Calculated properties

formula  case  method  remark  result
regular O atom near the interface of HfO2/SiO2 on Si(001)  2.2 Å into the amorphous SiO2 from interface 4, the lower (001) face of Si against SiO2, total charge +1, reaction: H in a bond of the channel → H on the interface's O  HISS  one path at one site in one model; not checked against measurements  activation barrier in the forward direction 1.35 eV; back-reaction barrier, E_b,rev 1.44 eV; energy change of the reaction (products minus reactants) -0.08 eV
SiO₂ on pseudomorphic Si₀.₇₅Ge₀.₂₅(110) with the in-plane lattice constant of Si  Si dangling bond (backed by three Si, a centre of the Pb family) near the interface, 0.9 Å into the Si0.75Ge0.25 from interface 1, total charge 0, reaction: Si• + HCl → Si-Cl + H  r²SCAN  one path at one site in one model; the released atom ends up bonded, not free; not checked against measurements  activation barrier in the forward direction 0.18 eV
O vacancy near the interface of SiO₂-on-Si(001) (structure model 2)  1.4 Å into the Si from interface 1, total charge 0, reaction: Si-Si + NH3 → Si-NH2 + H-Si  HISS  one path at one site in one model; the bonds that change differ from those named; may include a change elsewhere in the stack; not checked against measurements  activation barrier in the forward direction 1.39 eV; back-reaction barrier, E_b,rev 0.95 eV; energy change of the reaction (products minus reactants) 0.44 eV
N3≡Ga• dangling bond near the Si₃N₄/GaN polar-face interfaces  0.6 Å into the GaN from interface 1, the Ga face, (0001), of GaN against Si3N4, total charge 0, reaction: Ga-H → bare Ga + H on a nearby anion  HISS  one path at one site in one model; not checked against measurements  activation barrier in the forward direction 1.96 eV; back-reaction barrier, E_b,rev 0.42 eV; energy change of the reaction (products minus reactants) 1.54 eV
oxygen vacancy near the a-SiO₂/a-InGaZnO₄ interface  3.1 Å into the amorphous InGaZnO4 from interface 2, total charge +2, reaction: H in the O vacancy + H on a nearby anion → the vacancy + H2  HSE06  one path at one site in one model; the H2 is bound to the site; the reactants have a lower arrangement; not checked against measurements  activation barrier in the forward direction 1.10 eV